Simulation summary

Task: estimate the r2SCAN+rVV10 result for cesium thallium fluoride (CsTlF3) [R-3].
Answer: computed band gap 2.68 eV

Q: What does an optimally tuned hybrid with spin-orbit coupling give for lanthanum scandium selenide (LaScSe3) [Pnma]?
A: The computed band gap is 2.50 eV.

Measurements on V2O5 (Pmmn) find a band gap of 2.1 eV.
Q: What does r2SCAN+rVV10 give for vanadium oxide (V2O5) [C2/m]?
A: The computed band gap is 2.38 eV.

Q: What does GGA-PBE give for CsRb2Ag3Bi2 intermetallic [R-3m]?
A: The computed band gap is 1.01 eV.